First-principles data

- InGaZnO₄ quenched into the amorphous state at 3 K ps⁻¹, In atom (neighbours O at 2.05, 2.07, 2.18, 2.29 and 2.31 Å; nearest metal Ga at 3.11 Å; 2.08 Å from the defect) at an O vacancy holding one H (charge 0; as H on metal; the missing O was bonded to 1 In, 1 Ga and 2 Zn; nearest metals Ga at 2.0 Å, In at 2.1 Å, Zn at 2.1 Å, Ga at 2.9 Å and Zn at 3.3 Å): HSE06 on r²SCAN geometries (remark: a learned potential made the glass; this form is never the stable one in HSE06) net s spin on the atom (in its PAW sphere) 0.026 electrons, net p spin on the atom (in its PAW sphere) 0.031 electrons, net d spin on the atom (in its PAW sphere) 0.017 electrons